* Cd1 Ge1 Mg1 O6 Sn1 [R3, no. 146]: MACE-MPA-0 (machine-learned potential) volume 11 Å³/atom